First-principles data

DFT-HSE06 predicts that a neutral Pd interstitial in SrPd4Si2 [P42/mnm] (28-atom cell) has a density of electronic states g(E) within roughly 0.4 eV on either side of the Fermi level of 0.300 states/eV per atom.